Simulation summary

Within DFT (PBE), TiNbCN (I-4m2, #119) (remark: doubtful: it includes the strain energy of another functional's geometry) is found to have an energy of mixing from TiNbN2 and TiNbC2 in the P4/mmm structure of -34.45 meV/atom. Within DFT (PBE), Ti2Nb2C3N (I4/mmm, #139) (remark: doubtful: it includes the strain energy of another functional's geometry) is found to have an energy of mixing from TiNbN2 and TiNbC2 in the P4/mmm structure of -38.63 meV/atom.